{"compound": "Cu3 Ni2", "space_group": "I4/mmm", "method": "DFT-PBE", "calculated band gap Eg [eV]": 0.00}
{"compound": "ordered PbZr0.5Ti0.5O3", "space_group": "Pmm2", "method": "revTPSS", "calculated band gap Eg [eV]": 2.37}
{"compound": "Au1 Cu2 Sn1", "space_group": "F-43m", "method": "DFT-PBE", "calculated band gap Eg [eV]": 0.00}
{"compound": "ordered Cd0.5Zn0.5Te", "space_group": "P3m1", "method": "DFT-PBE", "calculated band gap Eg [eV]": 0.62}
{"compound": "La1 O4 Ta1", "space_group": "I-4m2", "method": "GW (G0W0@PBEsol)", "calculated band gap Eg [eV]": 3.83}
{"compound": "rutile GeO2", "space_group": "P4_2/mnm", "method": "DFT-r2SCAN", "calculated band gap Eg [eV]": 1.77, "expt.": "band gap 4.68 eV (rutile)"}
{"compound": "Ge1 N2 O1 Si1", "space_group": "Cc", "system": "+1.5% biaxial strain in the (001) plane, other dimensions held", "method": "HSE06@PBE", "calculated band gap Eg [eV]": 5.14}
{"compound": "ordered CdS0.5Se0.5", "space_group": "R3m", "method": "HSE06@PBE", "calculated band gap Eg [eV]": 1.52}
{"compound": "Si2 Ti1 W1", "space_group": "Imm2", "method": "revPBE", "calculated band gap Eg [eV]": 0.00}
{"compound": "Al3 As1 P2", "space_group": "Imm2", "system": "-1% uniaxial strain along [001]", "method": "HSE06@PBE", "calculated band gap Eg [eV]": 2.12}
{"compound": "Hf2 S1", "space_group": "P6_3/mmc", "system": "+0.5% biaxial strain in the (11-20) plane", "method": "AM05", "calculated band gap Eg [eV]": 0.00}
{"compound": "Cu4 H1 N1", "space_group": "P-43m", "system": "+2.4% biaxial strain in the (001) plane", "method": "DFT-PBEsol", "calculated band gap Eg [eV]": 0.00}